Ag₃Pd₅ (Fmmm), (110) slab, 11.4 Å slab | optB88-vdW (remark: doubtful: it includes the strain energy of another functional's geometry) | surface energy: 1.3 J m⁻²
Ca6Pd2Ge (P-62m) | optB88-vdW | electronic DOS in a window of about ±0.2 eV centered on the Fermi energy: 0.685 states/eV per atom
MgNiTb (Cmcm) | DFT-r2SCAN | electronic DOS in a window of about ±0.2 eV centered on the Fermi energy: 0.663 states/eV per atom | spin polarization near EF: -7.15 % | maximum site-projected spin moment: 5.932 μ_B
S₇SeSn₃Ti (R3m) | PBEsol+DMFT | largest paramagnetic-state d-shell local moment at long times: 0.051 μ_B | largest instantaneous d-shell moment m_inst: 1.389 μ_B
Ge₃Se₃SnTe (R3m), (11-20) slab, 6.1 Å slab | DFT-HSE06 | electron affinity (EA): 4.1 eV
B₄Nb₃ (C2/m), C_B center (3-fold site), 1/20 substitution | r2SCAN+SOC | electronic DOS in a window of about ±0.4 eV centered on the Fermi energy: 0.302 states/eV per atom
Hf₂InMn (P4/mmm) | PET-OMat-S (machine-learned potential) | formation enthalpy: -0.2 eV atom⁻¹
Cs2PdH2 (I4/mmm), neutral Pd vacancy, 25-atom cell | DFT-r2SCAN | computed max. energy gap near EF: 1.779 eV | computed energy gap between occupied and unoccupied states: 1.779 eV